DFT results

revTPSS gives orthorhombic ordered Cd$_{0.25}$Zn$_{0.75}$Se$_{0.75}$Te$_{0.25}$ (Pmm2, #25) a m$_{h}$* (harmonic average over directions) of 0.224 mₑ.
r2SCAN gives orthorhombic Y$_{4}$Se$_{3}$O$_{4}$ (Amm2, #38) a m$_{h}$* (harmonic average over directions) of 0.212 mₑ.
rVV10 predicts that trigonal TiN$_{2}$O$_{6}$F$_{2}$ (P$\bar{3}$, #147) (remark: doubtful) has a m$_{h}$* (harmonic average over directions) of 2.360 mₑ.
r2SCAN predicts that tetragonal ordered Cd$_{0.8}$Mg$_{0.2}$Te (I$\bar{4}$m2, #119) has a m$_{h}$* (harmonic average over directions) of 0.268 mₑ.
r2SCAN+rVV10 predicts that BeInAlSe3S (P1) has a m$_{h}$* (harmonic average over directions) of 0.512 mₑ and an alloy formation enthalpy from the I$\bar{4}$ parent compounds BeInAlSe$_{4}$ and BeInAlS$_{4}$ of 3.762 meV/atom.
LAK predicts that monoclinic Rb$_{2}$KTlI$_{4}$ (P2/m, #10) (remark: doubtful) has a m$_{h}$* (harmonic average over directions) of 1.753 mₑ.
mTASK predicts that rhombohedral La$_{2}$YAlO$_{6}$ (R$\bar{3}$, #148) has a m$_{h}$* (harmonic average over directions) of 1.416 mₑ.
AM05 gives ScInAl2N4 (C2/m) (remark: doubtful) a m$_{h}$* (harmonic average over directions) of 0.532 mₑ.
r2SCAN predicts that cubic Cs$_{2}$RbRhCl$_{6}$ (Fm$\bar{3}$m, #225) has a m$_{h}$* (harmonic average over directions) of 4.335 mₑ.
PBEsol predicts that cubic Be$_{4}$Se$_{3}$O (P$\bar{4}$3m, #215) has a m$_{h}$* (harmonic average over directions) of 0.459 mₑ, a Voigt–Reuss–Hill shear modulus of 65.81 GPa, a Young's modulus (Voigt–Reuss–Hill average) of 161.2 GPa, a maximum zone-centre vibrational frequency of the computational cell of 645.4 cm^-1, an alloy formation enthalpy from the F$\bar{4}$3m parent compounds BeSe and BeO of 250.9 meV/atom and a Poisson's ratio (Hill) of 0.225.
LDA gives SnSiSe3 (P21/c) a m$_{h}$* (harmonic average over directions) of 0.687 mₑ.
PBEsol gives triclinic AgZnVS$_{3}$O (P1, #1) (remark: doubtful) a m$_{h}$* (harmonic average over directions) of 0.982 mₑ.